DFT results

compound; symmetry; method; remark; electron effective mass [m0]
Zn2SiO4; R-3; AM05+U; -; 0.39
barium aluminum tin hydride (BaAlSnH); P3m1; DFT (PBEsol); -; 0.40
Li2PbGeS3Se; Cm; DFT (PBEsol); -; 0.36
BaPbHfZrO₆; F4̄3m; MS1; -; 0.37
Al6PAs5; Cm; DFT-LDA; doubtful; 0.37
Sn4HfZr3S12; Pm; DFT (PBEsol); -; 0.66
ordered Cs₀.₅Rb₁.₅NaAs; P3m1; HSEsol; -; 0.14
platinum nickel oxide (Pt₃NiO₈); R3̄m; rVV10; doubtful; 2.48